First-principles data

compound	space group	case	functional	remark	result
AbA CaC AbA BcB CaC-stacked 5-layer MoSe2	-	stacking written from the bottom layer up, anion sites capitalized	rev-vdW-DF2	not checked against measurements; sensitive to the choice of valence shells	interlayer binding energy (per interface) 22.60 meV/Å²
F diffusion along the fcc Rh Σ3[1-10](111) STGB	-	-	RPBE	the same calculation in r2SCAN missed its lab check	migration barrier of the pair of substitutional F and a vacancy on Rh sites (along [1-10]) 1.64 eV; migration barrier of the pair of substitutional F and a vacancy on Rh sites (along [11-2]) 1.64 eV; migration barrier of the interstitial F (along [1-10]) 0.68 eV; migration barrier of the interstitial F (along [11-2]) 0.68 eV
amorphous In-Ga-Zn oxide (In:Ga:Zn = 1:4:1)	-	Ga atom (bonded to 4 O; 3.78 Å from the defect) at an O vacancy holding one H (charge -1; as H on metal; the missing O was bonded to 1 In, 2 Ga and 1 Zn; nearest metals Zn at 2.1 Å, In at 2.2 Å, Ga at 2.2 Å, Ga at 2.8 Å and Zn at 3.1 Å)	r²SCAN	such values missed their lab check; a learned potential made the glass; it may ionize in a larger cell; metals trap two of the electrons, and in HSE06 such forms are almost never as stable as charge +1	quadrupole coupling C_Q of ⁷¹Ga -5.0 MHz; field-gradient asymmetry η 0.24
gaseous AsHMe	-	name: hydrido(methyl)arsenic	binary-encounter-Bethe (BEB) theory on G0W0 levels//ωB97X-D3(BJ)	not checked against measurements	electron-impact ionization rate coefficient (Maxwellian electrons, kT = 2 eV) 3.8e-16 m³/s; electron-impact ionization rate coefficient (Maxwellian electrons, kT = 3 eV) 2.6e-15 m³/s; electron-impact ionization rate coefficient (Maxwellian electrons, kT = 5 eV) 1.5e-14 m³/s; electron-impact ionization rate coefficient (Maxwellian electrons, kT = 10 eV) 6.6e-14 m³/s
V interstitial in a-Si3N4	-	for q = +3, averaged over cells with only the lowest-energy site of each counted	r²SCAN	a learned potential made the glass; the guest binds to a flaw of the glass in some cells	Bader charge of V 1.71 e; net spin moment 2 μB
cubic RuSi	Pm-3m, no. 221	In interstitial (In_i)	optB86b-vdW on r2SCAN geometries	not checked against measurements; it pushes an atom of Si off its site	solution energy (against bulk In) 7.59 eV
3C-SiC	-	O-P pair (O_C–P_Si), 3C polytype, charge +1, C3v symmetry	r²SCAN	-	mean distance from O to 3 Si neighbours (for the defect's O) 1.812 Å; mean distance from P to 3 C neighbours (for the defect's P) 1.844 Å; net spin moment 0 μB
Ti(CH3)2Cp2 adsorbed on Si/Ti-terminated C54-TiSi2(131) (axes a < b < c)	-	-	detailed balance with unit sticking on rev-vdW-DF2	this method missed its lab check on binding energies	log10 of the desorption rate constant in s⁻¹ (200 °C) -1.4; log10 of the desorption rate constant in s⁻¹ (300 °C) 2.0; log10 of the desorption rate constant in s⁻¹ (400 °C) 4.3
wurtzite AlN	-	Y-Y pair (Y_Al–Y_Al), charge -1, spin 1/2, about Cs symmetry, nucleus: N with 3 Al at 1.82 to 1.86 Å and 1 Y at 2.17 Å, 2.17 Å from the atom with the most spin, mean of 2 alike	HSE06	-	principal ¹⁴N hyperfine value (smallest in size) 12.1 MHz; principal ¹⁴N hyperfine value (middle in size) 12.5 MHz; principal ¹⁴N hyperfine value (largest in size) 15.3 MHz; core-polarization part of the isotropic ¹⁴N hyperfine coupling -0.46 MHz
the reactant complex of the gas-phase protolysis RhCl(PF3)2 + (CH3)3CNH2 → Rh((CH3)3CNH)(PF3)2 + HCl	-	singlet	PW6B95-D3(BJ)//ωB97X-D3(BJ)	not checked against measurements	enthalpy at 298 K relative to the separated reactants -164.6 kJ/mol
amorphous oxide of In and Ga in the atomic ratio 1:2	-	Ga atom (bonded to 4 O; 3.09 Å from the defect) at an O vacancy holding one H (charge -1; as H on metal; the missing O was bonded to 3 Ga; nearest metals Ga at 1.6 Å, In at 2.2 Å, Ga at 2.3 Å, Ga at 2.9 Å and Ga at 3.4 Å)	r²SCAN	not checked against measurements; a learned potential made the glass; metals trap two of the electrons, and in HSE06 such forms are almost never as stable as charge +1; without the cell's charged background, about 0.2 eV higher per unit of positive charge; with the core hole its sign may differ	initial-state Ga 1s binding-energy shift (relative to its element's mean in the defect-free film) -0.37 eV; initial-state Ga 1s binding-energy shift (relative to the same atom without the defect) -0.19 eV
amorphous indium gallium zinc oxide with an atomic ratio of In:Ga:Zn = 3:2:1	-	O atom (neighbours In at 2.06 Å (which has 5 O), In at 2.07 Å (5 O), In at 2.15 Å (6 O)), non-defective cell, melt-quench realization 8, spectrum broadened by 1 eV, photon energies calibrated using the experimental ZnO peak	r2SCAN with half a core hole	not checked against measurements; a learned potential made the glass	peak cross-section of the O K-edge absorption (1st of 3 peaks) 0.88 Mb; peak cross-section of the O K-edge absorption (2nd of 3 peaks) 0.91 Mb; peak cross-section of the O K-edge absorption (3rd of 3 peaks) 0.81 Mb
heavily doped ZnTe (F-43m) with 3.12% substitution of Te by I ([I] = 5.6×10²⁰ cm⁻³)	-	periodically repeated neutral impurity, at the pure host's r2SCAN+rVV10 lattice constants, SOC not included	TASK on r2SCAN geometries	not checked against measurements; the sampled k-points may miss some valleys	Fermi level above the conduction band edge (undoped host with as many electrons in jellium) 0.476 eV
a single Mn adatom on Si(111), with one H on each top Si atom	-	including any reaction with the surface	PBEsol	the same calculation in r2SCAN+rVV10 missed its lab check; an atom lies within the surface; it reacts with the surface, and a lower structure may well be missing	binding energy against the free atom (positive if bound) 2.96 eV
monoclinic ZrO2	-	Ge-O pair (Ge_Zr–O_i), charge +1, spin 1/2, about C1 symmetry, nucleus: O with 4 Zr at 2.14 to 2.28 Å, 2.79 Å from the atom with the most spin	HSE06	-	net p spin on the atom (in its PAW sphere) 0.013 electrons
initially bare Al(111), then modified (added F: 7.3 per nm²)	-	recoil ejection of AlF from the surface, kick along the outward normal to the group AlF as a whole, which has 3 Al-F bonds to the surface and whose Al lies 1.58 Å below the highest atom, 0.83 nm² cell at 0 K	r2SCAN+rVV10 on r2SCAN geometries	the same calculation in r2SCAN missed its lab check on differences between elements' cohesive energies	frozen-atom removal energy (to take neutral AlF far away with every atom frozen) 6.99 eV
silver at the coincidence-lattice interface of molybdenum (110) with the oxygen-terminated (0001) face of α-quartz SiO2	-	on the most strongly compressed Mo site, 1.19 nm²/solute, 17:6 matched surface cells, rotated 4.7°, SiO2 strained by -0.9%/-4.3%	r²SCAN	not checked against measurements; an idealized interface, with no sites tried inside the SiO2; the partner has distorted	segregation energy from a substitutional site in bulk Mo (negative if bound) -0.82 eV
amorphous oxide of In and Ga in the atomic ratio 3:1	-	O atom (bonded to 3 In; 3.11 Å from the defect) at an O vacancy holding two H (charge 0; as two H on metals; the missing O was bonded to 4 In; nearest metals In at 2.2 Å, In at 2.2 Å, In at 2.2 Å, In at 2.4 Å and In at 3.7 Å)	r²SCAN	not checked against measurements; a learned potential made the glass; with the core hole its sign may differ	initial-state O 1s binding-energy shift (relative to its element's mean in the defect-free film) -0.22 eV; initial-state O 1s binding-energy shift (relative to the same atom without the defect) -0.12 eV
amorphous indium gallium zinc oxide with an atomic ratio of In:Ga:Zn = 2:1:1	-	O atom (of a hydroxyl; neighbours Ga at 1.88 Å (which has 4 O), Ga at 1.92 Å (5 O); H at 0.981 Å; 0.98 Å from the defect) at interstitial H (charge +1; as a hydroxyl; nearest metals Ga at 2.4 Å, Ga at 2.6 Å, Ga at 2.8 Å, In at 3.1 Å and Zn at 3.1 Å), broadening width 1 eV, energies corrected to reproduce the experimental peak in ZnO	r2SCAN with half a core hole	not checked against measurements; a learned potential made the glass	peak cross-section of the O K-edge absorption (1st of 2 peaks) 1.59 Mb; peak cross-section of the O K-edge absorption (2nd of 2 peaks) 1.00 Mb
Ti-site Zr in amorphous Ru50Ti50	-	arithmetic mean over sites	PBEsol on r2SCAN geometries	not checked against measurements; a learned potential made the glass; only 1 site gave a value	substitution energy (against bulk Zr and bulk Ti) 0.50 eV
adsorbate-free Ir (111) facet	-	Cl atom (in Cl4W; bonded to W) of the adsorbed product of the step WCl5 → WCl4* + Cl*, adsorbed at a surface density of 0.98 × 10¹⁴ per cm²	RPBE ΔSCF on r2SCAN+rVV10 geometries	its lab check passed, but had no case like this; the product may have lower forms	core-level Cl 2p3/2 binding energy (from the Fermi level, calibrated to one measured line) 198.24 eV
cubic AlAs	F-43m, no. 216	primary knock-on aluminum atom, primary knock-on atom with 4 bonds to As, given 11.9 eV of kinetic energy roughly 3° from [110], 38° from head-on with a bonded neighbor, aimed 0.2 Å wide of the Al atom 4.0 Å ahead, one 144-atom simulation at 0 K	r2SCAN molecular dynamics	-	potential energy over the perfect crystal's (at 3.67 fs) 0.57 eV; potential energy over the perfect crystal's (at 4.92 fs) 1.01 eV; potential energy over the perfect crystal's (at 7.51 fs) 2.26 eV; potential energy over the perfect crystal's (at 11.77 fs) 4.32 eV; potential energy over the perfect crystal's (at 16.6 fs) 4.40 eV; potential energy over the perfect crystal's (at 24.85 fs) 3.70 eV
trigonal Ta2C	P-3m1, no. 164	vacancy-mediated vanadium diffusion, Ta-substitutional, in a pair with V_Ta, rich limits at Δμ_i = 0 or zero vacancy formation energy, whichever is reached first, without other compounds	r²SCAN	this method missed its lab check; diffusion in real samples may be far faster	activation energy of diffusion with equilibrium vacancies (Ta-rich) 8.64 eV; activation energy of diffusion with equilibrium vacancies (C-rich) 7.54 eV
SiO2 on Si(111)	-	O atom (bonded to 2 Si at 1.63 to 1.64 Å with an angle of 150°; 0.0 Å from the defect's centre; 4.2 Å into the amorphous SiO2 from the interface) at an O dangling bond (backed by one Si) (charge +1; 4.2 Å into the amorphous SiO2 from the interface) in a stack	PBEsol ΔSCF on HSE06 geometries	atoms' shifts narrowly missed their lab check; one small model of the interface; atoms move off their sites; the defect has rebonded away from its first site; a final state kept from drawing electrons into an empty level	final-state (screening) part of the O 1s shift (relative to the mean line inside the amorphous SiO2 without the defect) -0.32 eV